Simulation summary

vanadium disilicide (VSi2) in P6_222, one C atom captured by the V monovacancy, C coordinated by 4 Si and 1 V
functional: RPBE on rescaled r2SCAN geometries
remark: not checked against measurements
E_b of interstitial C to the vacancy (no ZPE, E_b > 0 for attraction): 0.82 eV
C–vacancy binding energy (relative to interstitial C, positive for attraction, with r2SCAN ZPE correction): 0.82 eV

nickel disilicide (NiSi2) in Fm-3m, carbon trapped by the silicon vacancy, 4-fold Si-coordinated C, one Ni atom transferred from the Ni to the Si sublattice
functional: r2SCAN+rVV10 on rescaled r2SCAN geometries
remark: not checked against measurements
E_b of interstitial C to the vacancy (no ZPE, E_b > 0 for attraction): 0.78 eV
C–vacancy binding energy (relative to interstitial C, positive for attraction, with r2SCAN ZPE correction): 0.79 eV

osmium (Os) in P6_3/mmc, C–vacancy complex, C coordinated by 5 Os
functional: RPBE on rescaled r2SCAN geometries
remark: not checked against measurements
E_b of interstitial C to the vacancy (no ZPE, E_b > 0 for attraction): 1.70 eV
C–vacancy binding energy (relative to interstitial C, positive for attraction, with r2SCAN ZPE correction): 1.71 eV

Pd2Si in P-62m, C trapped at a vacancy of Pd, the lowest of the inequivalent Pd sites, C next to 2 Si and 2 Pd
functional: RPBE on rescaled r2SCAN geometries
remark: not checked against measurements
E_b of interstitial C to the vacancy (no ZPE, E_b > 0 for attraction): 0.23 eV
C–vacancy binding energy (relative to interstitial C, positive for attraction, with r2SCAN ZPE correction): 0.23 eV

Ag in Fm-3m, C trapped at a vacancy, C next to 6 Ag
functional: RPBE on rescaled r2SCAN geometries
remark: not checked against measurements; a site further from the vacancy may bind it more
E_b of interstitial C to the vacancy (no ZPE, E_b > 0 for attraction): 0.06 eV
C–vacancy binding energy (relative to interstitial C, positive for attraction, with r2SCAN ZPE correction): 0.06 eV